DFT results

With r2SCAN+rVV10, we obtain for orthorhombic SiSe2 a harmonic mean of the directional hole effective masses of 1.276 m₀.
Calculations on PdCuNi2Co2 (P3m1) with DFT (PBE) yield a magnetization M of 0.8 μB/atom.
Calculations on y-Y2Si2O7 (+2% uniaxial deformation along [100], cell otherwise fixed) with DFT (PBEsol) yield a mean distance to the closest neighbouring atom of 1.734 Å, a shortest O–neighbor distance in the first coordination shell of 1.619 Å and a maximum first-shell O–neighbour separation r_max of 1.694 Å.
Calculations on Cu2Ca3O4Cl2 (I4/mmm) with r2SCAN+D3(BJ) yield a V/N of 14 Å^3/atom.